Computed values

Task: estimate the r²SCAN result for zinc-blende GaN [F-43m].
Answer: energy relative to wurtzite 7.03 meV per atom